Simulation summary

At the r²SCAN ΔSCF on r²SCAN+rVV10 geometries level, a C atom (bonded to 2 H, N and C; one of 4 alike) of intact adsorbed SiH2(NEt2)2 on clean (110) surface of molybdenum (0.65 nm⁻² coverage) (remark: not checked against measurements; at best metastable, as a reacted form is lower) shows a core-level C 1s binding-energy shift (relative to C bonded to 2 H, N and C in gaseous SiH2(NEt2)2, after adding the adsorbate-free surface's work function) of -0.78 eV, an initial-state part of the C 1s shift (relative to C bonded to 2 H, N and C in gaseous SiH2(NEt2)2, after adding the adsorbate-free surface's work function) of 1.30 eV and a final-state (screening) part of the C 1s shift (relative to C bonded to 2 H, N and C in gaseous SiH2(NEt2)2, after adding the adsorbate-free surface's work function) of -2.08 eV.
At the PBEsol ΔSCF on r²SCAN+rVV10 geometries level, a C atom (in C12H21O5Ti; bonded to 3 H and C; C-C 1.51 Å; one of 4 alike) of the adsorbed product of the step O-Ti(C5Me5)(OMe)2* + O3 → O-Ti(OMe)2(C5Me5O3)* (earlier: Ti(C5Me5)(OMe)3 binds at O-H and loses OMe as MeOH) on α-cristobalite SiO₂(101) surface with 4.9 single silanol groups per nm² (0.61 nm⁻² coverage) (remark: not checked against measurements; the product may have lower forms) shows a core-level C 1s binding-energy shift (relative to C bonded to 3 H and C in gaseous Ti(C5Me5)(OMe)3) of -0.15 eV.
According to PBEsol ΔSCF on r²SCAN+rVV10 geometries, a C atom (bonded to H and 2 C, and to O of the surface) of intact adsorbed CpH on Ru(0001), with a quarter layer of O in hcp hollows (2×2) (coverage 0.99 per nm²) (remark: not checked against measurements; a bond of the surface opens) has a core-level C 1s binding-energy shift (relative to C bonded to H and 2 C in gaseous CpH, 1.35 and 1.49 Å from its heavy neighbours, after adding the adsorbate-free surface's work function) of 0.85 eV.
According to r²SCAN ΔSCF on r²SCAN+rVV10 geometries, a C atom (in CH3; bonded to 3 H, and to Si of the surface) of reacted AlMe2Cl (split into CH3AlCl (on Si) and CH3 (on Si)) on bare Si(111) reconstructed 2×2 with adatoms and rest atoms (0.65 nm⁻² coverage) (remark: not checked against measurements; the real surface's full reconstruction is left out; other products may be lower) has a ΔEB(C 1s) relative to gaseous Me2AlCl (reference C bound to 3 H and Al) of -0.94 eV, an initial-state contribution to the C 1s core-level shift relative to C bonded to 3 H and Al in gaseous AlMe2Cl of 1.03 eV and a C 1s CLS final-state contribution (ref. C bonded to 3 H and Al, gaseous AlMe2Cl) of -1.97 eV.
At the PBEsol ΔSCF on HSE06 geometries level, a C atom (bonded to 4 Si at 1.84 to 1.92 Å; 3.1 Å from the defect's centre; 1.9 Å into the 4H-SiC from the interface) at a C vacancy (charge +2; 3.7 Å into the 4H-SiC from the interface) in a stack of heterostructure of SiO₂ on 4H-SiC with (1-100) substrate orientation (remark: atoms' shifts narrowly missed their lab check; one small model of the interface) shows a C 1s XPS chemical shift from the mean binding energy in the defect-free 4H-SiC interior of 1.12 eV, a C 1s binding energy shift due to initial-state effects, relative to the line averaged over the 4H-SiC interior before the defect is introduced of 1.19 eV and a core-hole screening component of the carbon 1s XPS shift from the mean peak position inside the 4H-SiC without the defect of -0.07 eV.
At the r²SCAN ΔSCF on r²SCAN+rVV10 geometries level, a C atom (bonded to 3 H and C; one of 2 alike) of intact adsorbed ZnEt2 on a-HfO₂ (6.7 F/nm²) (0.84 nm⁻² coverage) (remark: not checked against measurements; one small patch, and a learned potential made the glass; the surface is metastable, as it has a lower form; a bond of the surface opens) shows a carbon 1s binding-energy shift relative to gas-phase Zn(C2H5)2 C bonded to 3 H and C of -0.42 eV, an initial-state part of the C 1s shift (relative to C bonded to 3 H and C in gaseous ZnEt2) of 0.62 eV and a final-state effect on the C 1s BE shift relative to C bonded to 3 H and C in gaseous ZnEt2 of -1.04 eV.
At the HSE06 ΔSCF on r²SCAN+rVV10 geometries level, a C atom (in a molecule with no bond to the surface; bonded to H, O and 2 C) of intact adsorbed iPrOH on amorphous Si₃N₄ (NH₂: 4.3 nm⁻², NH: 4.3 nm⁻²) (0.86 nm⁻² coverage) (remark: not checked against measurements; one small patch, and a learned potential made the glass; the surface is metastable, as it has a lower form) shows a ΔBE(C 1s) vs. gas-phase iPrOH C bonded to H, O and 2 C of -1.47 eV.
According to r²SCAN ΔSCF on r²SCAN+rVV10 geometries, a C atom (bonded to 3 H and O; one of 4 alike) of intact adsorbed Hf(OMe)4 on hydroxylated monoclinic ZrO₂ (-111) facet with 4.5 μ-OH groups per nm² (0.75 nm⁻² coverage) (remark: not checked against measurements; a bond of the surface opens) has an Eb(C 1s) − Eb(1s of C bonded to 3 H and O in gaseous Hf(OMe)4) of -0.70 eV, an initial-state part of the C 1s shift (relative to C bonded to 3 H and O in gaseous Hf(OMe)4) of 0.21 eV and a final-state (screening) part of the C 1s shift (relative to C bonded to 3 H and O in gaseous Hf(OMe)4) of -0.91 eV.
According to HSE06 ΔSCF on r²SCAN+rVV10 geometries, a C atom (bonded to 3 H and N; 4.9 Å above the adsorbate-free surface's top heavy atom; one of 2 alike) of intact adsorbed Hf(NEtMe)4 on bare bixbyite In2O3(111) (coverage 0.56 per nm²) (remark: not checked against measurements) has a core-level shift of C 1s, referenced to C bonded to 3 H and N in isolated Hf(NEtMe)4, mean of 4 such atoms of -0.21 eV.
According to r²SCAN ΔSCF on r²SCAN+rVV10 geometries, a C atom (bonded to 2 F and C; C-F 1.30 Å, C-C 1.33 Å) of intact adsorbed hexafluorobutadiene on a-Al₂O₃ (7.2 F/nm²) (0.90 nm⁻² coverage) (remark: not checked against measurements; one small patch, and a learned potential made the glass; the surface is metastable, as it has a lower form) has a C 1s core-level shift (CLS) from the line of C with bonds to 2 F and to C in gas-phase C₄F₆ of 0.78 eV, a C 1s chemical shift in the initial-state approximation, referenced to carbon bonded to 2 F and one C in the free C₄F₆ molecule of 1.53 eV and a ΔBE_final-state(C 1s) vs. C bonded to 2 F and C in C₄F₆(g) of -0.75 eV.
At the HSE06 ΔSCF on r²SCAN+rVV10 geometries level, a C atom (in C9H24HfN3; bonded to 3 H and C; one of 3 alike) of the adsorbed product of the step O-H* + Hf(NEtMe)4 → O-Hf(NEtMe)3* + HNEtMe on hydroxylated hexagonal La₂O₃(0001) (10.0 OH/nm²) (0.83 nm⁻² coverage) (remark: not checked against measurements; one of several forms of this termination; the surface is metastable, as it has a lower form; the product may have lower forms; a little less sure, as it converged slowly) shows a shift in C 1s binding energy from that of C bonded to 3 H and another C in tetrakis(ethylmethylamino)hafnium vapour of -1.23 eV.
According to RPBE ΔSCF on r²SCAN+rVV10 geometries, a C atom (bonded to 3 H and Si) of intact adsorbed SiMeCl3 on Ir(111), with a quarter layer of O in fcc hollows (2×2) (coverage 0.98 per nm²) (remark: not checked against measurements; at best metastable, as a reacted form is lower) has a core-level C 1s binding-energy shift (relative to C bonded to 3 H and Si in gaseous SiMeCl3, after adding the adsorbate-free surface's work function) of -0.90 eV.
According to RPBE ΔSCF on r²SCAN+rVV10 geometries, a C atom (bonded to O and 2 C, and to Ni of the surface; one of 2 alike) of intact adsorbed hexafluoroacetylacetone (enol) on pristine NiAl(110) (1.08 nm⁻² coverage) (remark: not checked against measurements) has a core-level C 1s binding-energy shift (relative to C bonded to O and 2 C in gaseous Hhfac, a mean over 2 such atoms, after adding the adsorbate-free surface's work function) of -3.59 eV.
According to RPBE ΔSCF on r²SCAN+rVV10 geometries, a C atom (in CH2; bonded to 2 H, and to 3 Ta of the surface) of reacted SiMe3(NMe2) (split into C4H12NSi (on Ta), CH2 (on Ta) and H (on Ta)) on bare θ-TaN(0001), ending in Ta (1.12 nm⁻² coverage) (remark: not checked against measurements; the surface is metastable, as it has a lower form; other products may be lower) has a core-level C 1s binding-energy shift (relative to C bonded to 3 H and Si in gaseous SiMe3(NMe2), after adding the adsorbate-free surface's work function) of -1.36 eV.
According to HSE06 ΔSCF on r²SCAN+rVV10 geometries, a C atom (bonded to 3 H and C; C-C 1.52 Å) of intact adsorbed SiH3(NiPr2) on pristine GaN(10-10) (1.01 nm⁻² coverage) (remark: not checked against measurements; at best metastable, as a reacted form is lower) has a C 1s core-level shift (CLS) from the line of C with bonds to 3 H and to C in gas-phase SiH₃(NiPr₂) of -0.29 eV.
According to r²SCAN ΔSCF, an aluminum–phosphorus defect pair (Al_Si–P_Si) in 4H-silicon carbide (4H polytype, charge 0, on the Si site with 4 C at 1.88 to 1.89 Å, atom: C with 1 P at 1.77 Å, 2 Si at 1.88 to 1.89 Å and 1 Al at 2.01 Å, 1.8 Å from the defect) (remark: such values missed their lab check) has a C 1s BE shift referenced to the same crystallographic site in the pristine host of 0.15 eV, a C 1s core-level binding energy shift relative to the average over C sites in the perfect crystal of 0.12 eV, a C 1s initial-state CLS vs. the equivalent site in defect-free bulk of 0.16 eV and a ΔEB(C 1s) due to final-state effects (vs. the same site in the pristine host) of -0.01 eV.
At the r²SCAN ΔSCF on r²SCAN+rVV10 geometries level, a C atom (in C2H5; bonded to 3 H and C) of reacted AlEt3 (split into C4H10Al (on Ga and O) and C2H5 (on Ga)) on β-Ga₂O₃ (010) surface without adsorbates (0.73 nm⁻² coverage) (remark: not checked against measurements; the surface is metastable, as it has a lower form; other products may be lower) shows an EB(C 1s) − EB(C 1s of C bonded to 3 H and C in gaseous AlEt3) of 0.08 eV, a C 1s initial-state shift with respect to C bound to 3 H and C in the gas-phase AlEt3 molecule of 1.45 eV and a final-state (screening) contribution to the C 1s binding-energy shift relative to C bonded to 3 H and C in gaseous AlEt3 of -1.37 eV.
At the r²SCAN ΔSCF on r²SCAN+rVV10 geometries level, a C atom (in CH3; bonded to 3 H, and to 3 Rh of the surface; one of 2 alike) of the adsorbed product of the step AlMe2* → AlMe* + Me* (earlier: AlMe3 monomer dissociates at its bond to Me) on clean (111) surface of rhodium (1.01 nm⁻² coverage) (remark: not checked against measurements; the product may have lower forms) shows a ΔBE(C 1s) vs. C bonded to 3 H and Al in AlMe3(g) (adsorbate-free surface work function added) of -0.28 eV, an initial-state part of the C 1s shift (relative to C bonded to 3 H and Al in gaseous AlMe3, after adding the adsorbate-free surface's work function) of 3.11 eV and a final-state (screening) part of the C 1s shift (relative to C bonded to 3 H and Al in gaseous AlMe3, after adding the adsorbate-free surface's work function) of -3.39 eV.